Calculated properties

| Crystal | Space group | Case | Theory | Result |
|---|---|---|---|---|
| SrPdSi | P213 | Ag substituting for Pd, 1 in 16 | r²SCAN+SOC | density of states within about 0.4 eV of the Fermi level 0.299 states/eV per atom |
| Sn₃InLa₁₂ | P4/mmm | - | MGGAC | density of states within about 0.4 eV of the Fermi level 1.197 states/eV per atom |
| Co₂SiGe₃ | Pn-3m | - | SOGGA11 | density of states within about 0.4 eV of the Fermi level 0.546 states/eV per atom; energy of mixing from CoSi2 and CoGe2 in the Fm-3m structure 28.43 meV/atom |
| CuCsAs | C2/m | neutral As-site vacancy, 36 atoms/cell | HSE | density of states within about 0.4 eV of the Fermi level 0.286 states/eV per atom |
| TiZr₅N₆ | C2/m | Nb-on-Zr substitution (site 1 of 3), 1 in every 15 substituted | GGA-PBEsol | density of states within about 0.4 eV of the Fermi level 0.374 states/eV per atom |
| Zn₃Cu₂Ni | P4/mmm | - | r²SCAN | density of states within about 0.4 eV of the Fermi level 0.327 states/eV per atom |
| Ti4O5 | I4/m | - | r²SCAN | density of states within about 0.4 eV of the Fermi level 0.492 states/eV per atom |
| Cu₂Ca₃O₅ | Immm | - | LAK | density of states within about 0.4 eV of the Fermi level 0.186 states/eV per atom |
| Ta4AlC3 | P63/mmc | Ti substituting for Ta (6-fold site), 4.17% Ti | r²SCAN | density of states within about 0.4 eV of the Fermi level 0.295 states/eV per atom |
| Nb2Mo2CN3 | P2/m | O substituting for N (site 2 of 3), 1 in 12 | SG4 | density of states within about 0.4 eV of the Fermi level 0.343 states/eV per atom |
| Ga₃InAsSb₃ | Cm | - | mBEEF | density of states within about 0.4 eV of the Fermi level 0.400 states/eV per atom |
| NiMnN₂ | I-42d | - | HSE | density of states within about 0.4 eV of the Fermi level 0.518 states/eV per atom |